Calculated properties

compound, symmetry, system, functional, remark, result
the aqueous oxidation of the Si-Si bond of SiH2(SiH3)-SiH3 (a cluster model of silicon) by HO2⁻, -, "4 further explicit waters, etchant at 1 mol/L, an alternative to the lowest path found, multistep oxidation", LC-ωPBE-D3(BJ)/SMD//B3LYP-D4, this method missed its lab check, "free energy of activation ΔG_act (25 °C, max. rise from reactants or any prior minimum) 91.0 kJ mol⁻¹"
beta-Ga2O3, C2/m, "pair made of aluminum incorporated on the gallium sublattice and lithium incorporated on the gallium sublattice (Al_Ga–Li_Ga), charge -1, spin 1/2, on the Ga site with 4 O at a mean 1.84 Å and the Ga site with 6 O at a mean 2.00 Å, about C1 symmetry, nucleus: Ga with 6 O at 1.92 to 2.09 Å, 2.01 Å from the atom with the most spin", r2SCAN on HSE06 geometries, -, nuclear quadrupole coupling constant (NQCC) of gallium-69 11.4 MHz; net spin within the atom's Voronoi cell -0.007 electrons
H interstitial close to the Si(001)/SiO2 interface, -, "0.5 Å into the Si from interface 1, bonded to 1 O at charge +1, bonded to 1 Si at charge -1", DFT-HSE06, one site in one model; its depth differs with its charge; this method missed its lab check, "E_t − E_v (0/-1), a-SiO2 4.44 eV; (0/-1) charge transition level below the CBM of amorphous SiO2 3.03 eV"
abstraction RhH(CO)4(g) + Cl(g) → Rh(CO)4(g) + HCl(g), -, -, transition-state theory with Eckart tunneling on ωB97M-V//ωB97X-D3(BJ), "not checked against measurements; in ωB97M-V at 300 °C it's limited by collisions, so only an upper bound; overstated, as the saddle lies below the reactants", log10(k_∞/k_coll) at 100 °C 0.0; log10(k_∞/k_coll) at 200 °C 0.0; log10(k_∞/k_coll) at 300 °C 0.0; log10(k_∞/k_coll) at 400 °C 0.0
am-InGaZnO4, -, "O atom (bonded to 2 In and 1 Ga; 3.09 Å from the defect) at an O vacancy with one H 2.2 Å away (charge -1; as H on metal; the missing O was bonded to 1 In, 1 Ga and 1 Zn; the metals nearest to the vacant site are In at 1.6 Å, Ga at 1.7 Å, Zn at 2.5 Å, Zn at 2.7 Å and Ga at 3.7 Å)", DFT-r2SCAN, "not checked against measurements; a learned potential made the glass; metals trap two of the electrons, and in HSE06 such forms are almost never as stable as charge +1; without the cell's charged background, about 0.2 eV higher per unit of positive charge; with the core hole its sign may differ", initial-state chemical shift of the O 1s binding energy from its mean in the defect-free film 0.20 eV; initial-state O 1s core-level binding energy shift relative to the same atom in the defect-free structure -0.22 eV
Re, P6_3/mmc, "zinc diffusion via vacancies, on Re's site, paired with a vacancy of Re", RPBE on r2SCAN geometries, the same calculation in r2SCAN missed its lab check on differences between solutes, activation energy of diffusion with equilibrium vacancies 4.65 eV; diffusion activation energy at constant vacancy concentration 1.52 eV
gaseous SePh2, -, name: diphenylselenium, binary-encounter-Bethe (BEB) theory on Hartree-Fock orbitals with an ωB97M-V threshold, this method missed its lab check, maximum total electron ionization cross section σ_max 28.9 Å²
a-SiO_x with x = 1.75 (simulation cell: Si40O70), -, "reaction Si-Si + HBr → Si-Br + H-Si of one molecule with one Si-Si bond, at one 2.37 Å bond picked for a low transition state, with the attacked Si bonded to 3 O and 1 Si, and the leaving Si to 3 O and 1 Si at angles of 107°, 110° and 112° to the bond", transition-state theory on r2SCAN+rVV10, not checked against measurements; the glass is a bond-switching model; other bonds change too; may be several orders of magnitude too high; no tunnelling or back reaction, "log10(k/s⁻¹) at 25 °C, with the molecule already next to the bond -5.3; log10 of the rate in s⁻¹, normalized per bond, at the equilibrium gas loading for 1 bar and 25 °C -10.4"
"CF2 adsorbed on GaN(0001), with three F for every four top Ga atoms", -, "coverage 0.95 per nm², intact", r2SCAN+rVV10, the slab has an unscreened polarization field; a bond of the surface opens, "surface deformation energy 1.89 eV; adsorbate deformation energy 0.84 eV; interaction term of the adsorption energy, with adsorbate and surface in their deformed geometries -5.01 eV; E_ads,nl (nonlocal dispersion part of the adsorption energy) -0.32 eV; ΔZPE of adsorption 0.10 eV; maximum adsorbate vibrational wavenumber (harmonic approximation) 1202 1/cm"
layered hexagonal (held flat) AlN with Zn on 16.7% of the cation sites and Si on 16.7% of the cation sites, -, "clamped to the wurtzite phase's (0001) plane at +3% biaxial strain, one quasi-random Al32Zn8Si8N48 cell", DFT-r2SCAN, not checked against measurements, cell length a 3.196 angstrom; lattice constant c 4.366 angstrom
aqueous [TaO(HPO4)(OH)3(H2O)]²⁻, -, "distorted octahedral, singlet, ligand bound by 1 phosphoryl O, protonated at phosphoryl O; ligand, in any protonation state: phosphate", B3LYP-D4/C-PCM with no outer waters, -, O–H distance for the bond involving the most positive hydrogen atom 0.969 angstrom; zero-point energy 245.0 kJ mol⁻¹; coordination number of tantalum 6
rhombohedral LaAlO3, R-3c, "Mn migration by the interstitial mechanism, path: the lowest for long-range travel along one line, charge 0", DFT-PBEsol, "rough, as the host's stress is far from linear; a rival form or path lies close; the supercell may bias an open shell's anisotropy; not checked against measurements", "lowest principal component of the activation elastic dipole tensor, transition state minus the orientation average of the ground state (positive if the crystal expands) -7.5 eV; middle eigenvalue of ΔP = P_saddle − ⟨P_ground state⟩, with ⟨ ⟩ the average over orientations (positive for lattice expansion) -4.5 eV; largest principal value of the saddle-point elastic dipole tensor relative to the orientationally averaged ground-state dipole tensor (positive for lattice expansion) 25.4 eV"
crystalline MgO, Fm-3m, etch reaction MgO(s) + 2 Hdmae(g) → Mg(dmae)2(g) + H2O(g) (dmae = 2-dimethylaminoethoxide), HSE06-D3(BJ)//r2SCAN+rVV10, only r2SCAN+rVV10 has a lab check's verdict, overall reaction energy per atom removed 1.99 eV
ScAl, Pm-3m, "suspended (111)-oriented film, 1.85 nm in thickness,, 19 atomic layers, both faces Al-terminated", PBEsol on rescaled r2SCAN geometries, not checked against measurements, "energy ΔE above the bulk crystal at T = 0 K with Al metal as the reservoir for atoms in excess of stoichiometry 0.210 eV atom⁻¹; nominal-area surface energy γ (0 K, excess atoms at the chemical potential of bulk Al metal) 1.65 J/m2"
Rh atom inserted into amorphous Ge2As3Se5, -, "charge +2, mean over cells' lowest sites", DFT-r2SCAN, this method missed its lab check; a learned potential made the glass; the guest binds to a flaw of the glass in some cells; charge or spin leaves the guest in some cells; an electronic state is unsure, nearest-neighbor distance of Rh 2.43 angstrom
"near-interface Ga vacancy, SiO2 on the polar faces of Al0.25Ga0.75N", -, "5.8 Å into the Al0.25Ga0.75N from interface 1, the metal face, (0001), of Al0.25Ga0.75N against SiO2, at a site bonded to 4 N", DFT-HSE06, one site in one model; a metastable level; the defect moves or rebonds away from this site; a broken-symmetry spin state; this method missed its lab check; includes rebonding, "position of the vertical +2 → +1 level above the top of the valence band of Al0.25Ga0.75N 2.34 eV; relaxation energy after the vertical transition from charge +2 to +1 1.50 eV; 1D configuration coordinate offset ΔQ, charge states +2/+1 12.6 amu^½ Å"
monoclinic (P21/c) Hf0.75Zr0.25O2 with Gd on 6.25% of the cation sites and compensating vacancies on 1.56% of the O sites, -, "stress-free, one quasi-random Hf23Zr7Gd2O63 cell", DFT-PBEsol, not checked against measurements, energy relative to the polar orthorhombic Pca2_1 phase -46.1 meV per formula unit
N on O's site in amorphous In-Ga oxide (In:Ga = 1:5), -, mean over sites, HSE06 (relaxed in HSE06), "a learned potential made the glass; not checked against measurements, and a related check on crystals missed", "energy change on filling the oxygen vacancy from ½N2 (charge 0 before and -1 after, Fermi level at the conduction band edge, negative if favourable) -0.56 eV"
reaction HfH(cyclo[CCHCHCHCH])(Cp)* → HfH(Cp)* + cyclo[CCHCHCHCH]* on Hf/N-terminated HfN(100), -, -, r2SCAN+rVV10//rev-vdW-DF2, the same calculation in rev-vdW-DF2 missed its lab check; the saddle has no imaginary mode on a rigid slab, E_a from the adsorbed reactant 1.48 eV
amorphous Ga-Zn-O with Ga:Zn = 1:5, -, "O atom (of a hydroxyl; neighbours Zn at 1.92 Å (which has 4 O), Zn at 2.08 Å (5 O), Zn at 2.09 Å (4 O); H at 1.003 Å; 1.0 Å from the defect) at interstitial H (charge +1; as a hydroxyl; nearest metals Zn at 2.5 Å, Zn at 2.6 Å, Zn at 2.6 Å, Zn at 2.7 Å and Zn at 2.7 Å)", LAK with a full core hole on r2SCAN geometries, such values missed their lab check; a learned potential made the glass; includes a lasting rearrangement of the glass, O K-edge XAS onset shift vs. the same atom in the defect-free structure 1.82 eV; O K-edge absorption centroid shift relative to the same atom without the defect 0.94 eV
Si, -, "pair made of substitutional bismuth and nitrogen at an interstitial site (Bi_Si–N_i), net spin 1 μB at charge +1 and 0 μB at charge 0", DFT-r2SCAN, this method missed its lab check, (+1/0) thermodynamic transition level above the valence band edge 0.14 eV; (+1/0) thermodynamic transition level below the conduction band edge 0.63 eV
gaseous ZnEt2(NH3), -, name: amminediethylzinc, binary-encounter-Bethe (BEB) theory on G0W0 levels//ωB97X-D3(BJ), not checked against measurements, 10 eV total electron ionisation (EI) cross-section 0.463 Å²; 12 eV total electron ionisation (EI) cross-section 1.14 Å²; 15 eV total electron ionisation (EI) cross-section 3.21 Å²; 20 eV total electron ionisation (EI) cross-section 7.22 Å²; 30 eV total electron ionisation (EI) cross-section 13.1 Å²; 50 eV total electron ionisation (EI) cross-section 18.0 Å²
reaction AlH(Me-amd)* → Al(Me-amd)* + H* on Cu(111), -, "Me-amd: N,N'-dimethylacetamidinate", rev-vdW-DF2, -, "Al-H bond length in the transition state (breaking bond) 1.95 angstrom; abs(ν_imag) at the TS, rigid slab 242 1/cm; net Bader charge on the adsorbate in the activated complex 0.70 e; zero-point energy contribution to the forward activation barrier -0.06 eV"
the reaction OCHC(C)CHO* → CHC(C)CHO* + O* on Ir(100), -, -, RPBE//rev-vdW-DF2, not checked against measurements, "surface reaction energy ΔE, each adsorbate in its own cell 0.66 eV"
diffusion of the interstitial F along the Σ9 (221)[1-10] symmetric tilt grain boundary in CsCl-type RuAl, -, -, RPBE, not checked against measurements, "migration barrier along [1-10] 2.08 eV; migration barrier along [11-4] 2.10 eV; migration barrier along the easiest direction, referenced to bulk 1.98 eV; migration barrier in the easiest direction minus the bulk's, plus the segregation energy -0.52 eV"
Si2N2O, Cmc2_1, "pair made of aluminum incorporated on the silicon sublattice and oxygen on the nitrogen site (Al_Si–O_N), charge 0", DFT-r2SCAN, -, 2-atom average of the Si net atomic charge (Bader) at 3.7 Å from the defect center 3.12 e
wurtzite AlN(0001) thin-film capacitor with its top and bottom Al(111) electrodes shorted together, -, "12 cation planes thick, fcc Al strained to fit the film, abrupt single-domain model", HSE06 band edges on the r2SCAN+rVV10 line-up, this method missed its lab check; an electrode reconstructed, n-type SBH (polarization away from the interface) 2.33 eV; electron SBH at the interface on the head side of the polarization vector 2.44 eV; p-type SBH (polarization away from the interface) 3.35 eV; p-type SBH (polarization into the interface) 3.23 eV
transition state of the gas-phase ligand exchange MoCp2Cl2 + AlCl3 → MoCpCl3 + AlCpCl2, -, "singlet path, step 2 of 2", ωB97X-D3(BJ), spin-contaminated, imaginary frequency magnitude 74 1/cm; d(Mo–Cl) of the additional bond between the reactants 3.26 angstrom; bond order (Mayer) of the additional Mo···Cl bonding interaction between the reactants 0.18; Hirshfeld charge of the first reactant fragment 0.15 e; absolute net spin population of the first-reactant fragment 0.04
InP, -, "pair made of oxygen incorporated on the phosphorus sublattice and oxygen incorporated on the phosphorus sublattice (O_P–O_P), charge 0, C2v symmetry, local vibrational mode: the highest of 5, shared by the defect's O and O", DFT-r2SCAN, -, change in harmonic vibrational wavenumber when oxygen-18 replaces both oxygen-16 atoms of the defect -20.9 1/cm
hydroxylated α-Al2O3 (0001) with terminal and bridging OH densities of 5.1 and 5.1 nm⁻² respectively, -, "reaction O-H* + SiH2Cl2 → O-SiH2Cl* + HCl (first ligand exchange), 1.37 nm² cell", rev-vdW-DF2//r2SCAN+rVV10, not checked against measurements, "reactant adsorption energy (negative if bound) -0.47 eV; ΔE from infinitely separated reactants to infinitely separated products -0.53 eV; energy change on going from infinitely separated reactants to surface-bound products, before any desorb -0.64 eV; energy cost of releasing the product molecule from the surface into the gas phase 0.10 eV"
Mo2C, Pbcn, "rhodium hopping between interstitial positions, axes a < c < b", DFT-r2SCAN, -, Bader charge on Rh at the saddle point -0.49 e; Rh magnetic moment at the saddle point 0 Bohr magnetons; transition-state relaxation volume 17.8 Å^3; d_min(Rh-Mo) at the TS 2.24 angstrom; d_min(Rh-C) at the TS 2.29 angstrom
amorphous In-Zn-O with In:Zn = 1:5, -, "O atom (neighbours Zn at 1.90 Å (which has 4 O), Zn at 1.92 Å (4 O), Zn at 1.96 Å (4 O), In at 2.22 Å (5 O)), defect-free, quenched sample 1, 1 eV broadening, energy scale calibrated to ZnO's measured peak", r2SCAN with half a core hole, not checked against measurements; a learned potential made the glass, "absolute height of the 1st of 3 peaks in the oxygen K-edge absorption spectrum 1.04 Mb; maximum cross-section σ_max of O K-edge absorption peak 2 of 3 1.11 Mb; O K-edge XAS peak height (absolute cross section, 3rd of 3 peaks) 0.46 Mb"